Computed values

According to HSE06 on r2SCAN geometries, a Ga atom (bonded to 4 O; 3.31 Å from the defect) at an O vacancy holding one H (charge +1; as H on metal; the missing O was bonded to 2 Ga and 2 Zn; nearest metals Ga at 1.7 Å, Ga at 2.2 Å, Zn at 2.5 Å, Zn at 2.5 Å and Zn at 2.9 Å) in amorphous Ga-Zn-O with Ga:Zn = 2:1 (remark: such values missed their lab check; a learned potential made the glass) has a ⁷¹Ga quadrupolar coupling constant C_Q of 14.6 MHz. At the PBEsol ΔSCF on r2SCAN geometries level, an N atom (bonded to 5 Ti at 1.97 to 2.37 Å; 3.1 Å from the defect's centre; in the electrode's outer plane) at O on N's site (in the electrode's outer plane) in a stack of m-ZrO2(010) with TiN(001) top and bottom electrodes and 5.5 additional O atoms per nm² (remark: atoms' shifts narrowly missed their lab check; one small model of the interface) shows a N 1s core-electron binding energy (CEBE) from the Fermi level, with one-line calibration to experiment of 396.57 eV, a N 1s XPS peak shift on the binding-energy scale, measured from the mean position inside the defect-free electrode of -0.83 eV, an initial-state (IS) core-level shift ΔE_IS of N 1s, with the mean binding energy inside the electrode of the defect-free system taken as zero of -0.73 eV and a ΔE_B(N 1s), final-state component, with zero at the mean line inside the electrode of the defect-free stack of -0.10 eV. According to HSE06 (partly with r2SCAN force constants) + T-matrix, the Sb_Mg defect in magnesium oxide MgO (defect charge of +3) (remark: not checked against measurements; the defect's scattering is probably a little low; a charged defect's resonance can depend on the cell's size) has a lowest resonant phonon-scattering frequency, sharp or broad, from the scattering phase shifts of 5.0 THz. At the HSE06 ΔSCF on r2SCAN+rVV10 geometries level, a surface O atom (bonded to 2 Si, and to Hf of the adsorbate; 1.5 Å below the adsorbate-free surface's top heavy atom) beside intact adsorbed Hf(OEt)4 on amorphous SiO2 with 4.1 Si-CH3 per nm² (coverage 0.34 per nm²) (remark: its lab check passed, but had no case like this; one small patch, and a learned potential made the glass) shows an O 1s binding energy (referenced to the vacuum level of the adsorbate-free surface, calibrated to one measured line) of 537.31 eV and an O 1s binding energy shift relative to the substrate peak of 0.04 eV.